Simulation summary

Crystal, Space group, System, Theory, Formation energy with Fermi level in mid gap [eV]
AlCdCuTe3, "Cm, no. 8", "Cu-site vacancy (V_Cu), in the growth that favours it most", r2SCAN+rVV10 with HSE06 band edges, -0.18
CdMgGe2As4, "I-4, no. 82", "As-site vacancy (V_As), in the growth that favours it most", r2SCAN+rVV10 with HSE06 band edges, 1.98